Computed values

ordered Sc<sub>0.5</sub>In<sub>0.5</sub>N [P3m1, #156], (11-20) face, thickness t = 3.6 Å by hybrid DFT (HSE06) -> mean nearest-neighbour (NN) spacing 2.010 angstrom, film thickness t from the outermost nuclear positions 1.827 angstrom, closest atom–atom distance 1.939 angstrom
La<sub>2</sub>CoPtGe<sub>4</sub> [Amm2, #38], (010) face, thickness t = 6.4 Å by DFT (r2SCAN) -> mean nearest-neighbour (NN) spacing 2.556 angstrom, film thickness t from the outermost nuclear positions 4.769 angstrom, closest atom–atom distance 2.284 angstrom
LiNaSe2Zn [C2/m], (001) slab, 7.9 Å thick film by hybrid DFT (HSE06) -> mean nearest-neighbour (NN) spacing 2.560 angstrom, film thickness t from the outermost nuclear positions 5.565 angstrom, closest atom–atom distance 2.451 angstrom
Hf5CN4 [C2/m], (100) surface, 13.9 Å film by DFT (r2SCAN) -> mean nearest-neighbour (NN) spacing 2.187 angstrom, film thickness t from the outermost nuclear positions 12.66 angstrom, closest atom–atom distance 2.020 angstrom
V<sub>2</sub>MoSi [Ama2, #40], (110) face, thickness t = 3.8 Å by DFT (r2SCAN) -> mean nearest-neighbour (NN) spacing 2.377 angstrom, film thickness t from the outermost nuclear positions 2.398 angstrom, closest atom–atom distance 2.249 angstrom
Au<sub>4</sub>GeO<sub>4</sub> [P4<sub>2</sub>/n, #86] by DFT (r2SCAN) (remark: doubtful: two programs disagree under PBEsol) -> mean nearest-neighbour (NN) spacing 1.906 angstrom, unit cell dimension a 7.292 angstrom, unit-cell edge length c 5.333 angstrom
LaNiRhSn<sub>2</sub> [P4/nmm, #129], (100) face, thickness t = 8.8 Å by DFT (r2SCAN) -> mean nearest-neighbour (NN) spacing 2.662 angstrom, film thickness t from the outermost nuclear positions 7.171 angstrom, closest atom–atom distance 2.493 angstrom
IrNi5Zn6 [Cmmm], (010) surface, 6.1 Å film by DFT (r2SCAN) -> mean nearest-neighbour (NN) spacing 2.443 angstrom, film thickness t from the outermost nuclear positions 4.268 angstrom, closest atom–atom distance 2.386 angstrom
V<sub>3</sub>Ag<sub>2</sub> [I4/mmm, #139], (110) face, thickness t = 8.5 Å by DFT (r2SCAN) -> mean nearest-neighbour (NN) spacing 2.522 angstrom, film thickness t from the outermost nuclear positions 6.438 angstrom, closest atom–atom distance 2.346 angstrom
MgZrN<sub>2</sub>, (001) thin film, t<sub>film</sub> ≈ 11 Å, surface ∥ parent {11-20}_hex, Ca replacing the outermost Mg by DFT-PBEsol -> mean nearest-neighbour (NN) spacing 2.086 angstrom, thickness t measured between outermost atomic centres 9.650 angstrom, nearest-neighbour separation between a substitutional atom and the host film 2.275 angstrom
MoRu [C2, #5], (100) face, thickness t = 14.0 Å by DFT (r2SCAN) -> mean nearest-neighbour (NN) spacing 2.570 angstrom, film thickness t from the outermost nuclear positions 12.68 angstrom, closest atom–atom distance 2.480 angstrom
TiAu<sub>4</sub> [I4/m, #87], (101) face, thickness t = 13.5 Å by DFT (r2SCAN) -> mean nearest-neighbour (NN) spacing 2.750 angstrom, film thickness t from the outermost nuclear positions 12.88 angstrom, closest atom–atom distance 2.653 angstrom
Fe<sub>3</sub>Ni<sub>4</sub> [Immm, #71], (010) face, thickness t = 8.8 Å by DFT (r2SCAN) -> mean nearest-neighbour (NN) spacing 2.452 angstrom, film thickness t from the outermost nuclear positions 7.122 angstrom, closest atom–atom distance 2.418 angstrom
Y5PtS4 [I4/mmm], (100) surface, 7.8 Å film by DFT (r2SCAN) -> mean nearest-neighbour (NN) spacing 2.718 angstrom, film thickness t from the outermost nuclear positions 6.155 angstrom, closest atom–atom distance 2.652 angstrom
SrMnZrN<sub>3</sub>, (110) thin film, ~9 Å thick, indexed on the ordered crystal's axes, outermost Sr replaced by Ca by DFT-PBEsol -> mean nearest-neighbour (NN) spacing 1.998 angstrom, thickness t measured between outermost atomic centres 8.297 angstrom, nearest-neighbour separation between a substitutional atom and the host film 2.349 angstrom
Ta4WSe10 [Cm], sheet, 1 layer by r²SCAN+D3(BJ) -> mean nearest-neighbour (NN) spacing 2.571 angstrom, thickness t measured between outermost atomic centres 3.400 angstrom, unit cell dimension a 3.424 angstrom, b lattice parameter 29.67 angstrom
HfTi<sub>2</sub>C [Cmmm, #65], (100) face, thickness t = 9.2 Å by DFT (r2SCAN) -> mean nearest-neighbour (NN) spacing 2.123 angstrom, film thickness t from the outermost nuclear positions 7.183 angstrom, closest atom–atom distance 2.076 angstrom
EuPtGe<sub>3</sub> [I4mm, #107], (100) face, thickness t = 4.4 Å by DFT-PBEsol -> mean nearest-neighbour (NN) spacing 2.628 angstrom, film thickness t from the outermost nuclear positions 2.985 angstrom, closest atom–atom distance 2.480 angstrom
TlGaO<sub>2</sub> [Ima2, #46], (010) face, thickness t = 4.0 Å by hybrid DFT (HSE06) -> mean nearest-neighbour (NN) spacing 1.924 angstrom, film thickness t from the outermost nuclear positions 2.768 angstrom, closest atom–atom distance 1.725 angstrom
NaSrAs [F-43m, #216], (110) face, thickness t = 10.1 Å by hybrid DFT (HSE06) -> mean nearest-neighbour (NN) spacing 3.038 angstrom, film thickness t from the outermost nuclear positions 7.515 angstrom, closest atom–atom distance 3.009 angstrom
Rh<sub>5</sub>Pt<sub>3</sub> [P4/mmm, #123], (110) face, thickness t = 7.7 Å by DFT (r2SCAN) -> mean nearest-neighbour (NN) spacing 2.646 angstrom, film thickness t from the outermost nuclear positions 5.686 angstrom, closest atom–atom distance 2.604 angstrom
UIrSn [P-62m, #189], (10-10) face, thickness t = 12.6 Å by DFT-PBEsol -> mean nearest-neighbour (NN) spacing 2.750 angstrom, film thickness t from the outermost nuclear positions 10.95 angstrom, closest atom–atom distance 2.672 angstrom
Si<sub>5</sub>CGe<sub>4</sub> [Cm, #8], (010) face, thickness t = 3.7 Å by DFT-PBEsol -> mean nearest-neighbour (NN) spacing 2.135 angstrom, film thickness t from the outermost nuclear positions 2.994 angstrom, closest atom–atom distance 1.778 angstrom
HfTa2Al2, (100) film, about 11 Å thick (on the ordered crystal's own axes), with Mg for the outermost Al by DFT-PBEsol -> mean nearest-neighbour (NN) spacing 2.688 angstrom, thickness t measured between outermost atomic centres 9.803 angstrom, nearest-neighbour separation between a substitutional atom and the host film 2.744 angstrom